DFT results

Within SevenNet-0+D3(BJ) (machine-learned potential), CsO3Ta [Cmmm] is found to have a bulk modulus of 138 GPa.
Within GGA-PBEsol, AgInPdPt [I4/mmm] is found to have a bulk modulus of 161 GPa.